DFT results

We ran r²SCAN+rVV10 on Nb2PdS4 (R-3m) (remark: the magnetic order is undecided) and found that its magnetic moment is 0.02 μB/atom.

We ran r²SCAN+rVV10 on YTiSbO₆ (P312) and found that its electrons' distance to the next band at their edge is 0.76 eV, its holes' least distance to the next band, among the states near their edge is 0.00 eV, its hole mass in the lightest direction is 2.16 mₑ, its hole mass in the heaviest direction is 9.63 mₑ, its distance from the holes' edge to the other spin's is 0.00 eV and its holes' distance to the next band at their edge is 0.33 eV.

When V₃GaC (Cmcm) is calculated with r²SCAN, the formation energy is -0.49 eV/atom.

When PbInTe₂ (R3̄m) is calculated with r²SCAN+rVV10, the volume is 31.7 Å³/atom.

We ran r²SCAN+D4, with faces that a learned potential relaxed and DFT didn't on Mo₁₃S₂₅ (Pmma) and found that its formation energy of a 5 nm particle, from slabs that a learned potential relaxed and DFT didn't is -0.772 eV per atom.

When Rb₂CaO₂ (Pbcn) is calculated with r²SCAN, the shear modulus is 14 GPa and the Young's modulus is 38 GPa.

We ran r²SCAN+rVV10 on MnSn₃O₈(0 1 0) (Pmmm) (remark: may be polar) and found that its surface energy is 1.49 J/m2.

We ran r²SCAN on the (101) surface of TiPdSi (Pnma) and found that its work function is 4.04 eV.